Calculated properties

MnGeSi2N5 (space group No. 11) / r2SCAN / density: 4.25 g/cm³ / energy above competing phases: 54 meV/atom / cohesive energy: 5.28 eV/atom
NaGdCr4S8 (space group Pmn21) / r2SCAN / density: 4.27 g/cm³ / energy above competing phases: 9 meV/atom / cohesive energy: 4.39 eV/atom
Cr3Ti2S6 (space group No. 148) / r2SCAN / density: 4.06 g/cm³ / energy above competing phases: 28 meV/atom / cohesive energy: 4.64 eV/atom / states at Fermi level: 0.45 per eV per atom
ScW2Ge (space group Pmma) / r2SCAN / calculated band gap: 0.00 eV